First-principles data

HfTa2C2 in Immm, (001) surface; r2SCAN meta-GGA; workfunction 2.77 eV
Pd5B2 in C2/c, (100) surface plane; r2SCAN meta-GGA; workfunction 4.53 eV